{"compound": "IrSiTe (001)", "space_group": "P21/c", "system": "8.7 Å film", "method": "r2SCAN", "γ_surf [J m⁻²]": 1.12}
{"compound": "Y2RhZn6 (11-20)", "space_group": "P-3m1", "system": "11.1 Å film", "method": "HSE06", "remark": "doubtful: it includes the strain energy of another functional's geometry", "γ_surf [J m⁻²]": 1.22}
{"compound": "CaScSb", "space_group": "P4/nmm", "system": "neutral Sb monovacancy (V(Sb)), 24-atom cell", "method": "HSE12s", "N(E) within ~0.4 eV of EF [states/eV per atom]": 0.568}
{"compound": "ScHfN (11-20)", "space_group": "P3m1", "system": "4.8 Å film", "method": "PBEsol", "work function φ [eV]": 3.12}
{"compound": "Ag2Cu3", "space_group": "I4/mmm", "method": "EAM (force field)", "remark": "without LO-TO splitting", "highest phonon wavenumber at q = 0 (without LO–TO splitting) [1/cm]": 223}
{"compound": "copper metasilicate", "space_group": "Pmma", "system": "Sn substitutional on Si (Sn(Si)), 1 in 6", "method": "r2SCAN+rVV10", "remark": "not the ground state; doubtful: two programs disagree under rVV10", "net magnetic moment of the simulation cell (spin only) [μB]": 6}
{"compound": "In5N2As2Sb (010)", "space_group": "Cm", "system": "4.0 Å film", "method": "HSE06", "theoretical bandgap energy [eV]": 2.18}
{"compound": "W7Ag (100)", "space_group": "Cmmm", "system": "7.9 Å film", "method": "r2SCAN+SOC", "work function φ [eV]": 4.22}
{"compound": "Mg2La", "space_group": "P63/mmc", "system": "neutral Mg monovacancy (V(Mg)) (site 1 of 2), 36-atom cell, La-rich", "method": "r2SCAN", "E_form [eV]": 1.19}
{"compound": "MnP4", "space_group": "Cc", "system": "As substituting for P (site 8 of 8), 1 in 32", "method": "PET-OMat-S (machine-learned potential)", "substitution energy E_sub [eV]": 0.76}
{"compound": "ZrV2N4", "space_group": "Cmcm", "method": "PBEsol+DMFT", "maximum PM-phase persistent d-shell moment [μB]": 0.278, "largest unscreened (instantaneous) d-shell local moment [μB]": 1.640, "quasiparticle mass renormalization": 1.363}
{"compound": "Ru5Pt4 (001)", "space_group": "I4/mmm", "system": "7.6 Å film", "method": "r2SCAN+SOC", "remark": "doubtful", "N(E) within ~0.2 eV of EF [states/eV per atom]": 1.101}
{"compound": "TiPt2Cu", "space_group": "P4/mmm", "method": "LDA", "N(E) within ~0.2 eV of EF [states/eV per atom]": 0.404, "mean magnitude of the group velocity on the Fermi surface [10⁵ m/s]": 4.857}
{"compound": "sylvanite (AuAgTe4)", "system": "neutral Ag monovacancy (V(Ag)), 24-atom cell", "method": "PBEsol", "average outward displacement of the defect's nearest neighbors [Å]": -0.053, "maximum displacement of a host atom from its unrelaxed position [Å]": 0.163}
{"compound": "Zn6S2Te3Se", "space_group": "P1", "method": "HSE06", "formation energy per atom [eV per atom]": -0.73}
{"compound": "AgSn", "space_group": "I4/m", "method": "GAM", "N(E) within ~0.2 eV of EF [states/eV per atom]": 0.379}
{"compound": "La3Zn2Al", "system": "(110) thin film, about 13 Å thick, with In for the outermost Al", "method": "PBEsol", "work function φ [eV]": 3.14}
{"compound": "alpha-bismuth", "system": "Sb substitutional (Sb(Bi)), 1 in 32", "method": "r2SCAN", "cell length a [Å]": 4.529, "c-axis length [Å]": 12.38, "average distance from the impurity site to the 6 nearest atoms [Å]": 3.316, "relative variation of the volume per atom [%]": -0.366}
{"compound": "Nb2MoGa2 (101)", "space_group": "P4/mbm", "system": "9.3 Å film", "method": "HISS", "work function φ [eV]": 4.01}
{"compound": "TaSn4S5Se5", "space_group": "Cm", "method": "r2SCAN+D3(BJ)", "average interlayer spacing [Å]": 6.076}
{"compound": "Ta5Pt (010)", "space_group": "Cmmm", "system": "13.5 Å film", "method": "HSE06", "work function φ [eV]": 4.67}
{"compound": "CsRbSe", "space_group": "P4/nmm", "method": "SevenNet-0 (machine-learned potential)", "single-crystal elastic constant C44 [GPa]": 4.29, "Poisson's ratio νH in the Hill approximation": 0.328, "longitudinal wave velocity of the polycrystalline aggregate [km s⁻¹]": 2.430, "polycrystalline transverse sound velocity [km s⁻¹]": 1.229, "θD from elastic constants [K]": 112.8}
{"compound": "wurtzite-stannite Cu2HgSiSe4", "system": "Nb substitutional on Si (Nb(Si)), 1 in 4", "method": "r2SCAN", "net magnetic moment of the simulation cell (spin only) [μB]": 0.997, "maximum local spin moment [μB]": 0.605}
{"compound": "Ta3WMo2", "space_group": "Cmmm", "method": "EAM (force field)", "atomic volume [Å^3/atom]": 16.7}